First-principles data

Calculations on the product-side complex on the gas-phase ligand-exchange pathway from RhCl(CO)2 + Ga(CH3)3 to Rh(CH3)(CO)2 + Ga(CH3)2Cl (calculated as a singlet) with ωB97X-D3(BJ) yield a gallium–chlorine distance for the bond that the reaction forms of 2.36 Å and a MBO(Ga–Cl) for the bond formed during the reaction of 0.53.